Calculated properties

CuBe5 (No. 216)
functional: MS2
formation energy: -0.07 eV per atom

Ag2AlBSe4 (I-4)
functional: r2SCANh
magnetic moment: 0.00 μ_B/atom

Ba3W2O9 (No. 167)
functional: HSE06 hybrid DFT
calculated Eg (direct): 5.06 eV

ZnAlMoO4 (No. 160)
functional: r2SCAN meta-GGA
shear modulus: 91 GPa
elastic modulus (E): 239 GPa

SnHPO3 (No. 146)
functional: r2SCAN meta-GGA
mass density: 3.20 g/cm^3
ΔE vs. competing phases: 42 meV/atom
cohesive energy: 4.51 eV per atom

Th3As4 (No. 166)
functional: r2SCAN+rVV10
mass density: 8.46 g/cm^3
ΔE vs. competing phases: 289 meV/atom
cohesive energy: 5.75 eV per atom

Y15Ga3TeS11 (No. 1)
functional: RPBE
remark: −0.81 eV and −0.52 eV on other faces
energy of nitrogen adsorption with the revised Perdew–Burke–Ernzerhof (RPBE) functional: -0.58 eV

TiO (Pm-3m), (100) surface
functional: r2SCAN meta-GGA
specific surface energy: 1.40 J/m^2

KSr2VO5 (No. 140)
functional: HSE06 hybrid DFT
calculated VBM–CBM gap: 3.06 eV

PbLu2UO8 (No. 119)
functional: HSE06 hybrid DFT
calculated VBM–CBM gap: 1.51 eV

NaAgF4 (No. 140), (102) surface plane
functional: r2SCAN+rVV10
specific surface energy: 0.55 J/m^2

BaAl2O4 (No. 162)
functional: r2SCAN, harmonic
r2SCAN frequency of the lowest optical mode at Γ (negative values denote imaginary frequencies): 73 cm-1
frequency of the top phonon branch at Γ at the r2SCAN level, ignoring LO-TO splitting: 949 cm-1
lowest r2SCAN phonon frequency at zone-boundary points q = G/2 (negative if imaginary): 46 cm-1
r2SCAN imaginary soft-mode frequency (most negative value, 0 if none): 0 cm-1
highest lattice vibrational frequency from the r2SCAN meta-GGA: 1004 cm-1
⟨ωph⟩ (r2SCAN): 415 cm-1

Ta6B4C5 (No. 12), spin-paired calculation
functional: r2SCAN meta-GGA
formation energy: -0.55 eV per atom

Tl2Mg13Cd4Te18 (No. 25)
functional: r2SCAN meta-GGA
calculated Eg (direct): 1.70 eV

KHf2N3 (No. 164)
functional: r2SCAN meta-GGA
mass density: 8.75 g/cm^3
cohesive energy: 6.27 eV per atom

LaFe9Si4 (No. 140), (101) surface plane
functional: r2SCAN meta-GGA
specific surface energy: 2.00 J/m^2